Simulation summary

Formula & System & Theory & Remark & Result \\
\hline
amorphous HfO2 with 6.7 OH per nm² & reaction O-H* + Hf(OtBu)4 → O-Hf(OtBu)3* + tBuOH (Hf(OtBu)4 = tetrakis(tert-butoxo)hafnium) at a full inhibitor layer of (dimethylamino)trimethylsilane (bound by SiMe3(NMe2) + H* → SiC3H9* + C2H7N; 2.5 per nm²), 1.19 nm² cell & rev-vdW-DF2//r2SCAN+rVV10 & not checked against measurements; a surface atom is drawn up, over an unknown barrier; an unconfirmed saddle; crowded by its periodic images; one patch of a glass that a learned potential made; the top may be a constrained point on the way into the layer & transition-state energy relative to the adsorbed state 1.58 eV \\
bare copper(110) & bis(ethylcyclopentadienyl)ruthenium adsorbed, lateral cell area: 1.08 nm² & optB88-vdW//r2SCAN+rVV10 & not checked against measurements; crowded by its periodic images & molecular adsorption energy (negative if bound) -1.08 eV \\